DFT results

MgBi2F12 in P-1, free-standing 2D crystal, 1L nanosheet by HSE06+D3 → computed smallest direct gap 4.981 eV
CsAlTe2 in C2/c, (100) face, thickness t = 11.1 Å by MS0 → computed smallest direct gap 2.384 eV